Simulation summary

Task: estimate the r2SCAN+rVV10 result for K3Pd2AuH7 (P4/mmm).
Answer: ΔH_f -0.23 eV atom⁻¹

Q: What does r2SCAN give for K2HgO2 (I4/mmm)?
A: The high-frequency dielectric constant is 3.02.